Simulation summary

* Na2UF8 (space group I4/mmm): DFT-r2SCAN field gradient Vzz (Na) 0.05 ×10²¹ V/m², field gradient's asymmetry (Na) 0.00, quadrupole coupling size (Na) 0.127 MHz, highest NQR line (Na) 0.063 MHz, field gradient Vzz (U) -7.97 ×10²¹ V/m², field gradient's asymmetry (U) 0.00
* Rb3LaPm2O6 (space group No. 12): DFT-r2SCAN (remark: 4f levels left out) calculated band gap 3.87 eV
* Mn3Be2Si4 (space group No. 15): DFT-r2SCAN field gradient Vzz (Be) -0.31 ×10²¹ V/m², field gradient's asymmetry (Be) 0.57, quadrupole coupling size (Be) 0.402 MHz, highest NQR line (Be) 0.212 MHz
* KRh(SO4)2 (space group No. 12): DFT-r2SCAN mean Bader charge (K) 0.91 e, mean Bader charge (Rh) 1.58 e, mean Bader charge (S) 4.06 e, mean Bader charge (O) -1.33 e
* ScPd15Cu4 (space group No. 123): DFT-r2SCAN calculated band gap 0.00 eV
* Ag8In2Sn (space group No. 12): DFT-r2SCAN resistivity times mean free path along worst axis 13.0 ×10⁻¹⁶ Ω m²
* NaOsH2Cl8 (space group C2/m): r2SCAN+rVV10 calculated least direct gap 1.08 eV, calculated band gap with spin-orbit coupling 0.93 eV
* PdPt15Zn4 (space group P4/mmm): DFT-r2SCAN states at the Fermi level 0.80 per eV per atom
* K2Np2HfSe6 (space group No. 12): r2SCAN+rVV10 hole mass (along b) 0.44 m_e, hole mass (along a) 0.55 m_e, hole mass (normal to the ab plane) 20 m_e
* SrIr2Zn9 (space group No. 141): DFT-r2SCAN states at the Fermi level per eV per atom of its element (Sr 4d) 0.56, states at the Fermi level per eV per atom of its element (Ir 5d) 0.51, states at the Fermi level per eV per atom of its element (Zn 3d) 0.010
* BaUS3 (space group No. 74): r2SCAN+rVV10 energy of formation -2.09 eV per atom
* Ba3Rh2MoO9 (space group P63/mmc): DFT-r2SCAN mean Bader basin volume (Ba) 21.6 Å³, mean Bader basin volume (Rh) 11.4 Å³, mean Bader basin volume (Mo) 8.5 Å³, mean Bader basin volume (O) 11.9 Å³
* LiHg2Cl5 (space group No. 1): r2SCAN+rVV10 energy of formation -1.11 eV per atom
* CsRb2Mn3Cl9 (space group No. 166): r2SCAN+U+rVV10 largest spin moment within a sphere 4.46 μB
* CdGaSbTe (space group R3m): r2SCAN+rVV10 shifted to the HSE06 gap refractive index at long wavelengths 3.32, electronic permittivity 11.0, refractive index at 589 nm 3.86, birefringence at long wavelengths 0.147, birefringence at 589 nm 0.070, onset of direct absorption at 1 per μm 0.75 eV
* Ba2TbInSe5 (space group No. 36): r2SCAN+rVV10 volume 29.7 Å³ per atom